We ran r2SCAN+SOC on a neutral vacancy on the Zr sublattice (4-fold site) in Zr<sub>6</sub>SnBi<sub>2</sub> (P31m, #157) (vs. pure elements, 27 atoms/cell) (remark: doubtful: it includes the strain energy of another functional's geometry) and found that its formation enthalpy is 0.86 eV.
We ran LDA on Ti<sub>3</sub>RuZn<sub>2</sub> (101) (P4/mmm, #123) (film 8.8 angstroms in thickness) and found that its electronic DOS in a window of about ±0.2 eV centered on the Fermi energy is 0.914 states/eV per atom.
When the (100) surface of CsCu2Cl2I (P21/m) (7.1 Å film) is calculated with HSE06, the surface energy is 0.11 J m⁻².
Experimentally, LaS2 (phase not stated) has a formation enthalpy of -148.3 kcal/mol (298 K). When LaS2 (Immm) is calculated with r2SCAN+D4 (remark: doubtful: it includes the strain energy of another functional's geometry), the formation energy is -2.20 eV per atom.
When neutral antisite Al on the La sublattice in La<sub>2</sub>Rh<sub>4</sub>AlGe<sub>3</sub> (P-4m2, #115) (vs. pure elements, 40 atoms/cell) is calculated with HSE06 (remark: doubtful: it includes the strain energy of another functional's geometry), the formation enthalpy is 2.95 eV.
We ran HSE06 on La<sub>2</sub>Pd<sub>4</sub>Sb<sub>3</sub>As (P-4m2, #115) and found that its electronic DOS in a window of about ±0.4 eV centered on the Fermi energy is 0.296 states/eV per atom.
We ran HSE06 on Cu<sub>2</sub>ZnGa<sub>2</sub>Se<sub>4</sub>S (Cm, #8) (remark: doubtful: it includes the strain energy of another functional's geometry) and found that its energy of mixing ΔE<sub>mix</sub> (reference states: Cu<sub>2</sub>ZnGa<sub>2</sub>S<sub>5</sub> and Cu<sub>2</sub>ZnGa<sub>2</sub>Se<sub>5</sub>, both in space group Cm) is 8.509 meV atom⁻¹.
We ran LDA on a sheet of SnGeSe2 (P21/c) (2 layers) and found that its theoretical VBM–CBM gap is 1.01 eV.
We ran BEEF-vdW on VMo4Ge3 (C2/c) and found that its electronic DOS in a window of about ±0.4 eV centered on the Fermi energy is 0.643 states/eV per atom.
When CsRbK<sub>2</sub>Pt<sub>2</sub>Te<sub>4</sub> (C2, #5) is calculated with PET-OMat-S (machine-learned potential), the atomic volume is 36.1 Å³/atom.
We ran PBEsol on Pb<sub>2</sub>Hg<sub>2</sub>SeS<sub>3</sub> (P3m1, #156) and found that its directionally averaged hole effective mass (harmonic mean) is 0.736 m_0 and its energy of mixing ΔE<sub>mix</sub> (reference states: PbHgS<sub>2</sub> and PbHgSe<sub>2</sub>, both in space group P3m1) is 3.417 meV atom⁻¹.
We ran PBEsol on HfAu<sub>5</sub> (010) (Cmmm, #65) (film 6.0 angstroms in thickness) and found that its surface energy is 1.14 J m⁻².
We ran r²SCAN on Ba<sub>3</sub>AlInO<sub>6</sub> (Cmcm, #63) and found that its average distance between Al and its 5 nearest neighbours is 1.902 Å.
We ran LDA on Sr<sub>2</sub>ZnPBi (110) (Cmc2<sub>1</sub>, #36) (film 8.5 angstroms in thickness) (remark: doubtful: it includes the strain energy of another functional's geometry) and found that its surface energy is 0.77 J m⁻².
We ran r2SCAN+D3(BJ) on a neutral vacancy on the Se sublattice (site 2 of 3) in WSe<sub>6</sub>ICl<sub>6</sub> (P-1, #2) (vs. pure elements, 28 atoms/cell) and found that its formation enthalpy is 0.45 eV.
When substitutional Nb on the Pt site (site 1 of 2) in TiSnPt<sub>2</sub>S<sub>8</sub> (P2/m, #10) (1 out of 4) is calculated with SOGGA (remark: doubtful: it includes the strain energy of another functional's geometry), the ΔE<sub>sub</sub> is -1.01 eV.